| compound | symmetry | case | theory | remark | result |
|---|---|---|---|---|---|
| Cd4Zr3ScBi4 | I-42m | - | DFT (r2SCAN) | - | D(E) averaged from about 0.4 eV below to about 0.4 eV above EF 0.517 states/eV per atom; E_mix (ref. CdScBi and CdZrBi, both P4/nmm) 17.77 meV/atom |
| MgZrPd | P31m | neutral Pd vacancy (6-fold site), 27-atom cell | DFT (r2SCAN) | - | D(E) averaged from about 0.4 eV below to about 0.4 eV above EF 0.793 states/eV per atom |
| CaMoO3 | Pnma | - | DFT (r2SCAN) | - | D(E) averaged from about 0.4 eV below to about 0.4 eV above EF 0.502 states/eV per atom |
| PtNi₅Al₆ | Cmmm | - | DFT (r2SCAN) | - | D(E) averaged from about 0.4 eV below to about 0.4 eV above EF 0.420 states/eV per atom |
| AgCu8In3 | P3m1 | Ge substituting for In (next to 3 Ag, 12 Cu and 1 In), 1 in 9 | HISS | - | D(E) averaged from about 0.4 eV below to about 0.4 eV above EF 0.224 states/eV per atom |
| MgV2Ga4 | I4/mmm | - | r²SCAN+D3(BJ) | - | D(E) averaged from about 0.4 eV below to about 0.4 eV above EF 0.492 states/eV per atom |
| ScZr2Fe | Pnma | - | DFT (LDA) | - | D(E) averaged from about 0.4 eV below to about 0.4 eV above EF 1.125 states/eV per atom |
| Ti₂NbRu₆Al₃ | C2/m | neutral V_Ru center (next to 4 Al, 1 Nb and 3 Ti), supercell of 24 atoms | MVS | - | D(E) averaged from about 0.4 eV below to about 0.4 eV above EF 0.604 states/eV per atom |
| ordered Zr₀.₅Ti₀.₅VN₂ | R-3m | - | DFT (LDA) | - | D(E) averaged from about 0.4 eV below to about 0.4 eV above EF 0.655 states/eV per atom |
| Nb₄CoPtAl₆ | P-3m1 | - | DFT-PBEsol | - | D(E) averaged from about 0.4 eV below to about 0.4 eV above EF 0.560 states/eV per atom; E_mix (ref. Nb₂CoAl₃ and Nb₂PtAl₃, both P63/mmc) -1.584 meV/atom |
| ZrNi₆Si₄ | P-6m2 | Ge_Si center (6-fold site), 12.5% Ge-doped | DFT (r2SCAN) | doubtful: the average over energy may be far from the value at the Fermi level itself, and can even change the other way | D(E) averaged from about 0.4 eV below to about 0.4 eV above EF 0.482 states/eV per atom |
| LaNi4Si2 | I4/mcm | - | OFR2 | - | D(E) averaged from about 0.4 eV below to about 0.4 eV above EF 0.654 states/eV per atom |